Computed values

Crystal, Space group, Functional, Remark, Energy of mixing from Cu2PdCo4Ni and Cu2PdCo4Pt in the P4/mmm structure [meV/atom]
Cu4Pd2Co8NiPt, I4/mmm, HSE06, doubtful: it includes the strain energy of another functional's geometry, 4.370